Simulation summary

gaseous MoOCl(NH2), name: amidochlorooxomolybdenum | B2GP-PLYP-D3(BJ)//ωB97X-D3(BJ) (remark: not checked against measurements) | anion vertical detachment energy 1.57 eV
gaseous C2F4, name: tetrafluoroethylene | CCSD(T)//ωB97X-D3(BJ) (remark: not checked against measurements; the ion is at best metastable) | anion vertical detachment energy 1.76 eV
gaseous TaClBr2, name: dibromochlorotantalum | CCSD(T)//ωB97X-D3(BJ) (remark: not checked against measurements) | anion vertical detachment energy 1.85 eV
gaseous CoH2F, name: fluorodihydridocobalt | r2SCAN-D4//ωB97X-D3(BJ) (remark: not checked against measurements; a structure keeps a stray imaginary mode; not a one-electron transition, so may not be a spectrum's first strong band) | anion vertical detachment energy 3.02 eV
gaseous CuCp(NMe3), name: (cyclopentadienyl)(trimethylamine)copper | B2GP-PLYP-D3(BJ)//ωB97X-D3(BJ) (remark: not checked against measurements; the ion is at best metastable) | anion vertical detachment energy (the anion is in loosely held pieces) 1.36 eV
gaseous RuH2F, name: fluorodihydridoruthenium | CCSD(T)//ωB97X-D3(BJ) (remark: not checked against measurements) | anion vertical detachment energy 2.08 eV
gaseous CF3COOH, name: trifluoroacetic acid | B2GP-PLYP-D3(BJ)//ωB97X-D3(BJ) (remark: not checked against measurements; the ion is at best metastable) | anion vertical detachment energy 1.18 eV
gaseous HfH(NMe2), name: (dimethylamido)hydridohafnium | r2SCAN-D4//ωB97X-D3(BJ) (remark: not checked against measurements) | anion vertical detachment energy 0.37 eV
gaseous 2-C5F8, name: octafluoro-2-pentyne | ωB97M-V//ωB97X-D3(BJ) (remark: not checked against measurements) | anion vertical detachment energy 2.58 eV
gaseous Ru(CO)3(tBu-dad), name: tricarbonyl(1,4-di-tert-butyl-1,4-diazabutadiene)ruthenium | B2GP-PLYP-D3(BJ)//ωB97X-D3(BJ) (remark: not checked against measurements) | anion vertical detachment energy 1.37 eV
gaseous BCl(NH3), name: amminechloroboron | r2SCAN-D4//ωB97X-D3(BJ) (remark: not checked against measurements; the ion is at best metastable) | anion vertical detachment energy (the anion is in loosely held pieces) 1.91 eV
gaseous W(OH)3, name: trihydroxotungsten | CCSD(T)//ωB97X-D3(BJ) (remark: not checked against measurements) | anion vertical detachment energy 1.11 eV
gaseous Ir(O2CH)2, name: bis(formato)iridium | B2GP-PLYP-D3(BJ)//ωB97X-D3(BJ) (remark: not checked against measurements; a ground state's spin is unsure; an electronic state is unsure) | anion vertical detachment energy 1.84 eV
gaseous AlCl(NH3), name: amminechloroaluminium | CCSD(T)//ωB97X-D3(BJ) (remark: not checked against measurements; the ion is at best metastable) | anion vertical detachment energy (the anion is in loosely held pieces) 0.43 eV
gaseous Co(SiH3)(CO)2, name: dicarbonyl(silyl)cobalt | r2SCAN-D4//ωB97X-D3(BJ) (remark: not checked against measurements) | anion vertical detachment energy 2.68 eV
gaseous Sb(NH2), name: amidoantimony | CCSD(T)//ωB97X-D3(BJ) (remark: not checked against measurements) | anion vertical detachment energy 0.97 eV
gaseous IrMeF3, name: trifluoro(methyl)iridium | PBE0-D3(BJ)//ωB97X-D3(BJ) (remark: not checked against measurements) | anion vertical detachment energy 3.99 eV
gaseous SnMe3I, name: iodotrimethyltin | PBE0-D3(BJ)//ωB97X-D3(BJ) (remark: not checked against measurements; probably a little low, as the bonds to iodine come out too short) | anion vertical detachment energy 1.86 eV
gaseous W(OMe), name: methoxotungsten | B2GP-PLYP-D3(BJ)//ωB97X-D3(BJ) (remark: not checked against measurements) | anion vertical detachment energy 1.06 eV
gaseous Ti(NEtMe), name: (ethylmethylamido)titanium | PBE0-D3(BJ)//ωB97X-D3(BJ) (remark: not checked against measurements) | anion vertical detachment energy 0.60 eV
gaseous NiCl, name: nickel monochloride | r2SCAN-D4//ωB97X-D3(BJ) (remark: not checked against measurements; the double hybrid and the other functionals disagree; a ground state's spin is unsure; an electronic state is unsure; not a one-electron transition, so may not be a spectrum's first strong band) | anion vertical detachment energy 1.82 eV
gaseous WF2(NH2), name: amidodifluorotungsten | ωB97M-V//ωB97X-D3(BJ) (remark: not checked against measurements) | anion vertical detachment energy 0.91 eV
gaseous NF2Cl, name: chlorodifluoroamine | ωB97M-V//ωB97X-D3(BJ) (remark: not checked against measurements; spin-contaminated) | anion vertical detachment energy (the anion is in loosely held pieces) 3.68 eV
gaseous CH2FCH2F, name: 1,2-difluoroethane | B2GP-PLYP-D3(BJ)//ωB97X-D3(BJ) (remark: not checked against measurements; an electronic state is unsure; the ion is at best metastable) | anion vertical detachment energy (the anion is in loosely held pieces) 4.20 eV